RPBE//r2SCAN+rVV10 predicts that the reaction Ca* + F* + HBr(g) → CaBr* + HF(g) at a top Ca atom (originally bonded to 7 F) on (111) CaF2 (surface area of 1.52 nm² per cell) (remark: not checked against measurements) has a reaction energy for uptake of the ligand of -0.01 eV.
HSE06-D3(BJ)//r2SCAN+rVV10 predicts that the reaction La(CH3)* + F* + Al(CH3)3(g) → La(CH3)2* + AlF(CH3)2(g) at a top La atom (originally bonded to 9 F) on (0001) LaF3 (surface area of 1.33 nm² per cell) (remark: not checked against measurements) has a reaction energy for uptake of the ligand of 0.86 eV.
RPBE//r2SCAN+rVV10 predicts that the reaction Si* + Hacac(g) → Si(acac)* + H* (on O) at a top Si atom (originally bonded to 4 O) on amorphous SiO2 with 1.4 free OH per nm² (1.45 nm² cell) (remark: not checked against measurements; one patch of a glass that a learned potential made; the site is in a strained three-membered ring; the surface is metastable, as it has a lower form) has a reaction energy for uptake of the ligand of -0.20 eV.
HSE06-D3(BJ)//r2SCAN+rVV10 gives the reaction Sn(CH3)3* + F* + Al(CH3)3(g) → Sn(CH3)4* + AlF(CH3)2(g) at a top Sn atom (originally bonded to 5 O and 1 F) on fluorinated (110) face of rutile-phase SnO2 carrying 9.3 fluorine atoms per square nanometer (surface area of 1.29 nm² per cell) (remark: not checked against measurements; a state may be metastable; sensitive to the slab's thickness; the last uptake includes an O atom's return to its site) a reaction energy for uptake of the ligand of 0.55 eV.
rev-vdW-DF2//r2SCAN+rVV10 predicts that the reaction Hf* + TMEDA(g) → Hf(TMEDA)* (TMEDA = tetramethylethylenediamine) at the added Hf atom (originally bonded to 6 F) on HfF4(100) with one added HfF4 unit (1.52 nm² cell) (remark: not checked against measurements) has a reaction energy for uptake of the ligand of -2.46 eV.
RPBE//r2SCAN+rVV10 gives the reaction Al(acac)* + F* + Hacac(g) → Al(acac)2* + HF(g) at a top Al atom (originally bonded to 5 F) on α-AlF3, (11-20) surface (surface area of 1.39 nm² per cell) (remark: not checked against measurements; a state may be metastable) a reaction energy for uptake of the ligand of 0.87 eV.
r2SCAN+rVV10 predicts that the reaction Zn* + F* + Al(CH3)3(g) → Zn(CH3)* + AlF(CH3)2(g) at the added Zn atom (originally bonded to 5 F) on ZnF2(110) with a single extra ZnF2 formula unit (surface area of 1.65 nm² per cell) (remark: not checked against measurements) has a reaction energy for uptake of the ligand of -0.75 eV.
RPBE//r2SCAN+rVV10 gives the reaction Cu* + CO(g) → Cu(CO)* at a top Cu atom (originally bonded to 3 I) on (110) CuI (surface area of 1.52 nm² per cell) (remark: not checked against measurements) a reaction energy for uptake of the ligand of -0.58 eV.
ωB97M-V//r2SCAN+rVV10 predicts that the reaction Y(hfac)* + Hhfac(g) → Y(hfac)2* + H* (on O) at a top Y atom (originally bonded to 5 O) on clean Y2O3(111), bixbyite (D5_3) structure (surface area of 1.94 nm² per cell) (remark: not checked against measurements; a state may be metastable) has a reaction energy for uptake of the ligand of -2.33 eV.
RPBE//r2SCAN+rVV10 predicts that the reaction Zr(CH3)* + F* + CH4(g) → Zr(CH3)2* + HF(g) at a top Zr atom (originally bonded to already come out onto the surface, 6.4 Å from its site, and has 6 F) on fluorinated monoclinic ZrO2(-111), with 18.0 F per nm² (in a rebuilt form of the surface, 1.33 nm² cell) (remark: not checked against measurements; includes a rearrangement of the surface; the surface has many rebuilt forms, and lower ones may exist; the surface is metastable, as it has a lower form) has a reaction energy for uptake of the ligand of 1.70 eV.
ωB97M-V//r2SCAN+rVV10 gives the reaction Sc(acac)2* + F* + Hacac(g) → Sc(acac)3* + HF(g) at a top Sc atom (originally bonded to 5 F) on fivefold site of ScF3(100) (surface area of 1.62 nm² per cell) (remark: not checked against measurements; a state may be metastable; crowded by its periodic images; includes a rearrangement of the surface) a reaction energy for uptake of the ligand of 1.62 eV.
r2SCAN+rVV10 predicts that the reaction Ga(hfac)* + F* + Hhfac(g) → Ga(hfac)2* + HF(g) at the added Ga atom (originally bonded to 6 F) on GaF3(01-12) with a single extra GaF3 formula unit (surface area of 2.01 nm² per cell) (remark: not checked against measurements) has a reaction energy for uptake of the ligand of -0.76 eV.
rev-vdW-DF2//r2SCAN+rVV10 predicts that the reaction Al(PMe3)* + PMe3(g) → Al(PMe3)2* at a top Al atom (originally bonded to 3 F and 3 O) on fluorinated α-Al2O3(0001) with 10.2 F/nm² (surface: rebuilt, cell area: 1.37 nm²) (remark: not checked against measurements; a state may be metastable; the starting site has a lower form; the surface has many rebuilt forms, and lower ones may exist) has a reaction energy for uptake of the ligand of -0.05 eV.
rev-vdW-DF2//r2SCAN+rVV10 gives the reaction Zr* + pyridine(g) → Zr(py)* (py = pyridine) at a top Zr atom (originally bonded to already come out onto the surface, 6.4 Å from its site, and has 6 F) on F-terminated m-ZrO2(-111) (18.0 F nm⁻²) (surface: rebuilt, cell area: 1.33 nm²) (remark: not checked against measurements; includes a rearrangement of the surface; the surface has many rebuilt forms, and lower ones may exist; the surface is metastable, as it has a lower form) a reaction energy for uptake of the ligand of -1.50 eV.
ωB97M-V//r2SCAN+rVV10 gives the reaction Hf* + F* + H2(g) → HfH* + HF(g) at a top Hf atom (originally bonded to already come out onto the surface, 6.3 Å from its site, and has 6 F) on fluorinated monoclinic HfO2(-111), with 18.3 F per nm² (in a rebuilt form of the surface, 1.31 nm² cell) (remark: not checked against measurements; the surface has many rebuilt forms, and lower ones may exist; the surface is metastable, as it has a lower form) a reaction energy for uptake of the ligand of 2.30 eV.
rev-vdW-DF2//r2SCAN+rVV10 gives the reaction Ti(acac)3* + F* + Hacac(g) → Ti(acac)4* + HF(g) at a top Ti atom (originally bonded to 4 O and 2 F) on fluorinated anatase TiO2(101) with an F coverage of 10.3 nm⁻² (surface area of 1.16 nm² per cell) (remark: not checked against measurements; a state may be metastable; crowded by its periodic images) a reaction energy for uptake of the ligand of 0.68 eV.
rev-vdW-DF2//r2SCAN+rVV10 predicts that the reaction ZnCl2* + TMEDA(g) → ZnCl2(TMEDA)* (TMEDA = tetramethylethylenediamine) at a top Zn atom (originally bonded to 3 O) on pristine wurtzite ZnO(10-10) (surface area of 1.34 nm² per cell) (remark: not checked against measurements; a state may be metastable) has a reaction energy for uptake of the ligand of -1.70 eV.
ωB97M-V//r2SCAN+rVV10 predicts that the reaction Ga(NH3)* + NH3(g) → Ga(NH3)2* at a top Ga atom (originally bonded to 3 F and 2 O) on F-terminated β-Ga2O3(010) (11.6 F/nm²) (surface area of 1.37 nm² per cell) (remark: not checked against measurements; a state may be metastable; the surface is metastable, as it has a lower form) has a reaction energy for uptake of the ligand of -0.24 eV.
rev-vdW-DF2//r2SCAN+rVV10 predicts that the reaction ZrCl3* + F* + SiCl4(g) → ZrCl4* + SiFCl3(g) at the added Zr atom (originally bonded to 6 F) on β-ZrF4(100) slab with one ZrF4 unit added (surface area of 1.54 nm² per cell) (remark: not checked against measurements; a state may be metastable) has a reaction energy for uptake of the ligand of -0.11 eV.
HSE06-D3(BJ)//r2SCAN+rVV10 gives the reaction Mg(HCOO)* + HCOOH(g) → Mg(HCOO)2* + H* (on O) at a top Mg atom (originally bonded to 5 O) on pristine MgO(100) surface (surface area of 1.41 nm² per cell) (remark: not checked against measurements; a state may be metastable) a reaction energy for uptake of the ligand of -0.84 eV.
r2SCAN+rVV10 predicts that the reaction Ir* + HCOOH(g) → Ir(HCOO)* + 0.5 H2(g) at the added Ir atom (originally bonded to 3 Ir) on Ir(111) with an adatom (1.59 nm² cell) (remark: not checked against measurements) has a reaction energy for uptake of the ligand of -1.71 eV.
r2SCAN+rVV10 predicts that the reaction In(hfac)* + F* + Hhfac(g) → In(hfac)2* + HF(g) at a top In atom (originally bonded to 3 O and 3 F) on fluorinated (111) surface of cubic bixbyite In2O3, 3.4 F atoms/nm² (surface area of 1.78 nm² per cell) (remark: not checked against measurements; a state may be metastable) has a reaction energy for uptake of the ligand of 0.24 eV.
RPBE//r2SCAN+rVV10 gives the reaction Al* + F* + Sn(acac)2(g) → Al(acac)* + SnF(acac)(g) at a top Al atom (originally bonded to 4 F and 2 O) on a-AlOF (surface: rebuilt, cell area: 1.39 nm²) (remark: not checked against measurements; one site of one small amorphous model) a reaction energy for uptake of the ligand of -0.61 eV.
RPBE//r2SCAN+rVV10 gives the reaction Co(py)* + pyridine(g) → Co(py)2* (py = pyridine) at the added Co atom (originally bonded to 4 Cl) on CoCl2(10-14) with a single extra CoCl2 formula unit (surface area of 1.49 nm² per cell) (remark: not checked against measurements; its electronic state is in doubt) a reaction energy for uptake of the ligand of -0.23 eV.
ωB97M-V//r2SCAN+rVV10 gives the reaction Ni(CO)* + CO(g) → Ni(CO)2* at a top Ni atom (originally bonded to 5 Cl) on (10-14) NiCl2 (surface area of 1.44 nm² per cell) (remark: not checked against measurements) a reaction energy for uptake of the ligand of 0.40 eV.
rev-vdW-DF2//r2SCAN+rVV10 predicts that the reaction La* + Cl* + Hacac(g) → La(acac)* + HCl(g) at a top La atom (originally bonded to 8 Cl) on LaCl3(10-10) (1.96 nm² cell) (remark: not checked against measurements) has a reaction energy for uptake of the ligand of -0.22 eV.
rev-vdW-DF2//r2SCAN+rVV10 gives the reaction Zr* + F* + CH3OH(g) → Zr(OCH3)* + HF(g) at a top Zr atom (originally bonded to 6 F) on β-ZrF4(-111) surface (surface area of 1.80 nm² per cell) (remark: not checked against measurements) a reaction energy for uptake of the ligand of 0.06 eV.
RPBE//r2SCAN+rVV10 predicts that the reaction Al* + F* + SiCl4(g) → AlCl* + SiFCl3(g) at a top Al atom (originally bonded to 3 N and 3 F) on AlN(0001), with three F for every four top Al atoms (1.33 nm² cell) (remark: not checked against measurements; the polar slab has an unscreened field) has a reaction energy for uptake of the ligand of -0.34 eV.
ωB97M-V//r2SCAN+rVV10 gives the reaction In(HCOO)2* + F* + HCOOH(g) → In(HCOO)3* + HF(g) at a top In atom (originally bonded to 6 F) on (01-12) InF3 (surface area of 1.17 nm² per cell) (remark: not checked against measurements; a state may be metastable) a reaction energy for uptake of the ligand of 0.10 eV.
rev-vdW-DF2//r2SCAN+rVV10 predicts that the reaction Fe* + Hacac(g) → Fe(acac)* + H* (on O) at a top Fe atom (originally bonded to 5 O) on bare (01-12) face of alpha-phase Fe2O3 (surface area of 1.35 nm² per cell) (remark: not checked against measurements) has a reaction energy for uptake of the ligand of -1.52 eV.
rev-vdW-DF2//r2SCAN+rVV10 predicts that the reaction Cu* + Cl* + HCOOH(g) → Cu(HCOO)* + HCl(g) at a top Cu atom (originally bonded to 4 Cl) on (001) CuCl2 (surface area of 1.67 nm² per cell) (remark: not checked against measurements; a lower magnetic state may exist; its electronic state is in doubt) has a reaction energy for uptake of the ligand of 0.62 eV.
HSE06-D3(BJ)//r2SCAN+rVV10 gives the reaction HfCl* + F* + SiCl4(g) → HfCl2* + SiFCl3(g) at a top Hf atom (originally bonded to 6 F) on a-HfOF2 (surface area of 1.39 nm² per cell) (remark: not checked against measurements; one site of one small amorphous model) a reaction energy for uptake of the ligand of -0.41 eV.